Computed values

Task: estimate the r2SCAN result for the zinc tantalum oxide Zn4Ta2O9 (space group P-3c1).
Answer: enthalpy of formation -2.30 eV atom⁻¹